{"formula": "Ni3Si4 (010)", "sg": "C2/m", "case": "3.6-Å-thick slab", "xc": "r²SCAN", "specific surface energy [J m⁻²]": 1.6}
{"formula": "LaY4Ag", "sg": "P4/mmm", "case": "(110) surface, 10.1 Å film", "xc": "r2SCAN+SOC", "specific surface energy [J m⁻²]": 0.9}
{"formula": "Ti3GeC (110)", "sg": "Cmcm", "case": "6.0-Å-thick slab", "xc": "LDA", "remark": "doubtful: it includes the strain energy of another functional's geometry", "specific surface energy [J m⁻²]": 2.8}
{"formula": "GaPt3 (101)", "sg": "I4/mcm", "case": "9.0-Å-thick slab", "xc": "r2SCAN+SOC", "remark": "doubtful: it includes the strain energy of another functional's geometry", "specific surface energy [J m⁻²]": 1.6}
{"formula": "dicalcium nitride hydride (11-20)", "sg": "R-3m", "case": "7.1-Å-thick slab", "xc": "GGA-PBEsol", "specific surface energy [J m⁻²]": 1.2}
{"formula": "Bi2Rb3Cs3 (11-20)", "sg": "P3m1", "case": "16.1-Å-thick slab", "xc": "r²SCAN", "specific surface energy [J m⁻²]": 0.2}
{"formula": "Sr2Ba5 (11-20)", "sg": "R-3m", "case": "3.4-Å-thick slab", "xc": "SevenNet-0 (machine-learned potential)", "specific surface energy [J m⁻²]": 0.2}
{"formula": "MoTa3 (100)", "sg": "Pmma", "case": "4.6-Å-thick slab", "xc": "r²SCAN", "specific surface energy [J m⁻²]": 2.7}
{"formula": "CdPb4S5 (100)", "sg": "Immm", "case": "8.2-Å-thick slab", "xc": "HISS", "remark": "doubtful: it includes the strain energy of another functional's geometry", "specific surface energy [J m⁻²]": 0.3}
{"formula": "LaTaO4", "sg": "I41/a", "case": "(101) surface, 9.7 Å film", "xc": "vdW-DF2", "remark": "doubtful: it includes the strain energy of another functional's geometry", "specific surface energy [J m⁻²]": 1.0}
{"formula": "LaScAgGa", "sg": "F-43m", "case": "(110) surface, 10.1 Å film", "xc": "r²SCAN", "specific surface energy [J m⁻²]": 1.0}
{"formula": "MgY3Pd2CuAl2", "sg": "Amm2", "case": "(110) surface, 7.5 Å film", "xc": "r²SCAN", "specific surface energy [J m⁻²]": 1.4}
{"formula": "CsCl-type PtSc (110)", "case": "6.9-Å-thick slab", "xc": "r²SCAN", "specific surface energy [J m⁻²]": 1.3}
{"formula": "Sr3P2", "sg": "P-3m1", "case": "(10-10) surface, 13.2 Å film", "xc": "r²SCAN", "specific surface energy [J m⁻²]": 1.2}
{"formula": "MgScAu2", "sg": "Fm-3m", "case": "(110) surface, 11.7 Å film", "xc": "r2SCAN+SOC", "remark": "doubtful: it includes the strain energy of another functional's geometry", "specific surface energy [J m⁻²]": 1.1}
{"formula": "HgGeSe (11-20)", "sg": "P3m1", "case": "7.9-Å-thick slab", "xc": "MS0", "remark": "doubtful: it includes the strain energy of another functional's geometry", "specific surface energy [J m⁻²]": 0.1}